Simulation summary

With r²SCAN+rVV10 on rev-vdW-DF2 geometries, we obtain for an ordered monolayer of the thiol C12H26S (R-SH → RS* + ½ H2, R = dodecyl) on bare Au(111) (4.58 molecules per nm², 1 per cell) (remark: not checked against measurements; without the herringbone reconstruction) a surface work function prior to functionalisation of 5.25 eV.

With optB88-vdW on rev-vdW-DF2 geometries, we obtain for an ordered monolayer of the thiol C12H10S (R-SH → RS* + ½ H2, R = biphenyl-4-yl) on bare Ru(0001) (4.54 molecules per nm², 2 per cell) (remark: not checked against measurements; noisy by about 0.05 eV) a surface work function prior to functionalisation of 5.32 eV.

Calculations on an ordered monolayer of the phosphonic acid C12H11O3P (R-PO(OH)2 → RPO3H* + ½ H2, R = biphenyl-4-yl) on bare Cu(111) (5.21 molecules per nm², 2 per cell) with optB88-vdW on rev-vdW-DF2 geometries (remark: not checked against measurements; noisy by about 0.05 eV) yield a surface work function prior to functionalisation of 5.08 eV.

With optB88-vdW on rev-vdW-DF2 geometries, we obtain for an ordered monolayer of the amine C8H19N (R-NH2 → RNH2*, R = octyl) on pristine Mo(110) (4.77 molecules/nm², 1 per cell) (remark: not checked against measurements; noisy by about 0.05 eV) a surface work function prior to functionalisation of 4.84 eV.

Calculations on an ordered monolayer of the thiol C11H22S (R-SH → RS* + ½ H2, R = undec-10-enyl) on pristine W(110) (4.72 molecules/nm², 1 per cell) with optB88-vdW on rev-vdW-DF2 geometries (remark: not checked against measurements; noisy by about 0.05 eV) yield a surface work function prior to functionalisation of 5.07 eV.